thortveitite-type zinc pyrovanadate by DFT-HSE06 -> calculated band gap 3.9 eV
YLiGa in C2/m by HSE12s+SOC -> calculated band gap 0.0 eV
NaLi<sub>2</sub>Ba<sub>3</sub>SbBi<sub>2</sub> in Amm2 by DFT (LDA) -> calculated band gap 0.5 eV
TiSOCl<sub>6</sub> in P-1, pressurized to 1 GPa by HSEsol -> calculated band gap 3.5 eV
C<sub>12</sub>H<sub>8</sub>O<sub>2</sub>S in C2/c by B3PW91 -> calculated band gap 4.2 eV
Sc<sub>2</sub>Ru<sub>3</sub>Co in R-3m, +2% strain along [0001], no Poisson relaxation by DFT-HSE06 -> calculated band gap 0.0 eV
P<sub>2</sub>S<sub>3</sub> (diphosphorus trisulfide) in P2<sub>1</sub>/m by r²SCAN+D3(BJ) -> calculated band gap 0.0 eV
MgAs<sub>4</sub>O<sub>8</sub> in P-1 by DFT-HSE06 -> calculated band gap 2.6 eV
PtC<sub>2</sub>O<sub>4</sub> in P2<sub>1</sub>/c by optB88-vdW -> calculated band gap 1.3 eV
HfZrPd6 in P4/mmm by DFT-HSE06 -> calculated band gap 0.0 eV
Cs<sub>2</sub>Li<sub>2</sub>NiPdSe<sub>4</sub> in Pmm2 by BLYP -> calculated band gap 0.3 eV
C<sub>5</sub>H<sub>6</sub>N<sub>2</sub>O<sub>5</sub> in P-1, pressurized to 2 GPa by rVV10 -> calculated band gap 2.2 eV
Ca<sub>2</sub>TiO<sub>4</sub> in P4<sub>1</sub>22, +0.5% [001] uniaxial strain by DFT-r2SCAN -> calculated band gap 3.7 eV
KInBr<sub>3</sub> in R3, lattice parameters set to KInCl<sub>3</sub> values by evGW0@r²SCAN -> calculated band gap 2.6 eV
C<sub>6</sub>H<sub>6</sub>AlIO<sub>2</sub> in P-1 by vdW-DF2 -> calculated band gap 3.0 eV
Mg<sub>2</sub>ScO<sub>4</sub> in I4/mmm by DFT-PBEsol -> calculated band gap 0.0 eV
TaPtS<sub>4</sub> in P2/m, pressurized to 0.5 GPa by HSE03 -> calculated band gap 0.0 eV
CrRh2Se4 in C2/m, spins up-up-down by DFT (LDA) -> calculated band gap 0.0 eV
tetragonal Li2RaPbSe4 in I-42m by sX-LDA -> calculated band gap 1.3 eV
Ge<sub>5</sub>Si<sub>4</sub>C in Imm2, pressurized to 5 GPa by BEEF-vdW -> calculated band gap 0.0 eV
Pb<sub>4</sub>Mg<sub>2</sub>Se<sub>5</sub>Te in P-3m1, under biaxial strain of +2.4% in the (11-20) plane, other dimensions fixed by DFT-HSE06 -> calculated band gap 0.9 eV
Ba2BiSb3Se8 in Cm by r²SCAN50 -> calculated band gap 2.8 eV
BaHfSb<sub>2</sub>O<sub>8</sub> in C2/m by r²SCAN0 -> calculated band gap 5.4 eV
ordered Cd<sub>0.4</sub>Zn<sub>0.6</sub>Se in I-4m2, +3.6% (001) biaxial strain by DFT (LDA) -> calculated band gap 0.6 eV
BaIn<sub>2</sub>SnO<sub>6</sub> in R-3, lattice parameters set to SrIn<sub>2</sub>SnO<sub>6</sub> values by DFT-HSE06 -> calculated band gap 4.1 eV
Hf<sub>4</sub>Zr<sub>2</sub>FeAs<sub>2</sub> in Amm2, -2% [010] uniaxial strain by DFT (LDA) -> calculated band gap 0.0 eV
C<sub>24</sub>H<sub>28</sub>N<sub>2</sub>O<sub>4</sub> in C2/c, pressurized to 1 GPa by HSE06+D3(BJ) -> calculated band gap 2.3 eV
PdPbF<sub>6</sub> in R-3m by vdW-DF-C09 -> calculated band gap 1.2 eV
RbPbBi in P6<sub>3</sub>mc, +2% (11-20) biaxial strain by N12 (remark: doubtful: the gap is so narrow that the bands may be crossed or inverted) -> calculated band gap 0.1 eV
HfTa in Pm-3m, -0.75% biaxial strain in the (001) plane by HSEsol -> calculated band gap 0.0 eV
Sc2TiN3 in Cmcm by DFT-HSE06 -> calculated band gap 0.0 eV
γ-germanium nitride in Fd-3m, -0.8% (110) biaxial strain by DFT-r2SCAN -> calculated band gap 2.6 eV